DFT-r2SCAN run on In₈ZrRu(BO₃)₁₀ [P1] finished: rigidity modulus = 77 GPa, Young modulus = 202 GPa
DFT-r2SCAN run on Sc₅Os₄In [P4/m] finished: rigidity modulus = 73 GPa, Young modulus = 189 GPa
DFT-r2SCAN run on Pd₃Cu₂₁Ag₂Au₁₀ [C2/m] finished: rigidity modulus = 41 GPa, Young modulus = 112 GPa
DFT-r2SCAN run on YZn₂AuO₄ [P-3m1] finished: rigidity modulus = 35 GPa, Young modulus = 97 GPa
DFT-r2SCAN run on Ti₇WC₈ [P6₃/mmc] finished: rigidity modulus = 205 GPa, Young modulus = 494 GPa
DFT-r2SCAN run on Ir₃O₈ [R-3] finished: rigidity modulus = 116 GPa, Young modulus = 275 GPa
DFT-r2SCAN run on ZrAs₂ [Pnnm] finished: rigidity modulus = 71 GPa, Young modulus = 175 GPa
r2SCAN+U run on Tl4Ca8MnTa10NbO39 [P1] finished: rigidity modulus = 38 GPa, Young modulus = 99 GPa
r2SCAN+rVV10 run on Mg₆ZnAlSbTe₇ [Pmn2₁] finished: rigidity modulus = 15 GPa, Young modulus = 40 GPa
r2SCAN+rVV10 run on Ti3Cd2B4 [P-3m1] finished: rigidity modulus = 87 GPa, Young modulus = 220 GPa
DFT-PBEsol run on Ba4Bi3 [I-43d] finished: rigidity modulus = 13 GPa, Young modulus = 35 GPa
r2SCAN+rVV10 run on KS9 [C2] finished: rigidity modulus = 5 GPa, Young modulus = 13 GPa